{"compound": "Ag₂Si₂O₅", "space_group": "No. 60", "method": "r2SCAN shifted to the HSE06 gap", "long-wavelength refractive index": 1.75, "ε∞": 3.05, "RI at 589 nm": 1.78, "long-wavelength birefringence": 0.053, "birefringence at a wavelength of 589 nm": 0.064, "reciprocal dispersive power": 30}
{"compound": "C₁₈H₁₄O₂", "space_group": "No. 2", "method": "r2SCAN+rVV10", "⟨q_Bader⟩(C) [e]": 0.06, "⟨q_Bader⟩(H) [e]": 0.09, "⟨q_Bader⟩(O) [e]": -1.20}
{"compound": "Ti₄SnC₂S", "space_group": "No. 187", "method": "r2SCAN meta-GGA", "ε″ (interband, 0.5 eV)": 46, "ε″ (interband, 0.75 eV)": 42, "ε″ (interband, 1 eV)": 32, "ε″ (interband, 1.25 eV)": 26, "ε″ (interband, 1.5 eV)": 28, "ε″ (interband, 2 eV)": 18}
{"compound": "Fe₂Ni₈Al", "space_group": "No. 12", "method": "r2SCAN meta-GGA", "d(log moment)/d(log volume)": 0.76, "bulk modulus (K) [GPa]": 199}